DFT results

WSi [P2_13], under uniaxial strain of +1.5% in the [111] direction by GGA-PBEsol → volume 14.4 Å³ per atom
NiPt5 [P4/mmm], ↑↓↑↓ spin stacking of (110) planes by r²SCAN → volume 14.6 Å³ per atom
Ta11W [Cmmm], +1.5% biaxial strain in the (001) plane by PET-OMAD-S (machine-learned potential) → volume 17.6 Å³ per atom
GaZn2Ge [Pmma] by GGA-PBEsol → volume 16.3 Å³ per atom